According to MGGAC, GaAl2As3 [P3m1] (+1.2% biaxial strain in the (0001) plane) has a mh* (harmonic average over directions) of 0.304 m_0. At the HSE06+D3(BJ) level, C2H2N2S [Pnma] shows a calculated energy gap of 3.2 eV. According to HSE06+D3(BJ), C5H5ClIAs [P21/m] (remark: without LO-TO splitting) has an ω_max(Γ) of 3216 cm^-1. At the HSE06+BSE level, SiH3F2NOS [P-1] (at 0.5 GPa) shows a lowest direct exciton binding energy of 2.416 eV, a spectral position of the lowest-energy bright exciton of 5.653 eV and a n_BSE(589 nm) of 1.629. At the GGA-PBEsol level, a freestanding sheet of PbFI (+2% uniaxial strain in its plane, at right angles to a shortest lattice vector, other dimensions held) shows a ΔE vs. the undeformed cell of 1.388 meV per atom and a uniaxial stress (tension positive) of 0.907 N/m. According to GGA-PBEsol, Zn3GeO [Pm-3m] has a formation energy from the elements of -0.1 eV/atom. According to MACE-MPA-0 (machine-learned potential), Mg3BeN2O [P4/mmm] has a lowest zone-center optical phonon frequency (negative if imaginary) of 181.7 cm^-1. According to PBEsol+SOC, Ru3Ge [Fm-3m] has a density of states N(E) averaged over approximately EF ± 0.2 eV of 1.403 states/eV per atom, a maximum site-projected spin moment of 0.917 μ_B and a highest atom-resolved orbital moment mL in absolute value of 0.046 μ_B. According to DFT-LDA, NiCuAl [Imma] (at 6 GPa) has a density of states N(E) averaged over approximately EF ± 0.2 eV of 0.472 states/eV per atom. According to GFN1-xTB (tight binding), CuAg7 [Fm-3m] has a lowest zone-center optical phonon frequency (negative if imaginary) of 51.69 cm^-1. At the DFT-LDA level, Ga2TeSe4 [I4/m] (+1% uniaxial strain along [001]) shows an effective mass of electrons of 0.22 m_0. At the HSE06 hybrid DFT level, Pd3Zn [Cmmm] shows a calculated energy gap of 0.0 eV. According to r2SCAN meta-GGA, Ru2Cu7Al3 [I-4m2] has a unit-cell edge length a of 3.686 Å, a unit cell dimension c of 22.03 Å, a density ρ of 8.077 g/cm³, a mean nearest-neighbour distance of 2.563 Å, a shortest Cu–neighbor distance in the first coordination shell of 2.534 Å and a distance from Cu to its farthest first-shell neighbor of 2.678 Å. According to r2SCAN meta-GGA, Ti3Pt4Bi4 [I-42m] (+2% biaxial strain in the (100) plane) has a ΔE vs. the undeformed cell of 7.072 meV per atom and an average in-plane normal stress (+ tensile, − compressive) of 2.507 GPa. According to MS-PBEl, MgSn2I6 [C2/m] has a mh* (harmonic average over directions) of 1.057 m_0. At the r2SCAN meta-GGA level, Hf7Mn2 [C2/m] shows a density of states N(E) averaged over approximately EF ± 0.2 eV of 0.685 states/eV per atom. At the PET-OMat-S (machine-learned potential) level, AuRhGeS4 [Imma] (-2.25% biaxial strain in the (100) plane, other dimensions held) shows a ΔE vs. the undeformed cell of 13.59 meV per atom and an average in-plane normal stress (+ tensile, − compressive) of -5.369 GPa. According to GGA-PBEsol, Fe3Co4Mn3 [P3m1] has a density of states N(E) averaged over approximately EF ± 0.2 eV of 1.344 states/eV per atom, a near-EF spin polarization of 3.19 % and a maximum site-projected spin moment of 0.543 μ_B. Experiment gives PoCl2 (orthorhombic, Pmmm) a density of 6.5 g/cm³ (calculated from X-ray cell). According to r2SCAN meta-GGA, PoCl2 [P4/mmm] (started as P4/mmm) has a unit-cell edge length a of 5.008 Å, a unit cell dimension c of 3.368 Å, a density ρ of 5.502 g/cm³, a mean nearest-neighbour distance of 3.018 Å and a smallest separation between any polonium atom and another atom of 3.018 Å. According to GGA-PBEsol, Ir2Ni2Ge3Si [Pm] (+1.5% biaxial strain in the (010) plane) has a mean atomic volume of 14 Å^3/atom. At the r2SCAN meta-GGA level, L12 Ag3In (+1.2% uniaxial strain along [110]) shows a density ρ of 9.885 g/cm³, a mean nearest-neighbour distance of 2.955 Å, a shortest Ag–neighbor distance in the first coordination shell of 2.955 Å, a distance from Ag to its farthest first-shell neighbor of 2.997 Å and an average transverse strain of -0.444 %. At the GGA-PBEsol level, Zr3GeN [Cmcm] shows a lowest zone-center optical phonon frequency (negative if imaginary) of 121.8 cm^-1. According to GGA-PBEsol, MnRuRhGe [F-43m] has a Poisson's ratio νH in the Hill approximation of 0.317, a longitudinal sound speed in the polycrystalline material of 5.965 km s⁻¹, a transverse sound velocity vt of the polycrystalline aggregate of 3.088 km s⁻¹ and a Debye characteristic temperature from elastic data of 435.0 K. At the HSE06 hybrid DFT level, MgLi2SiS4 [C2] shows a calculated energy gap of 4.4 eV.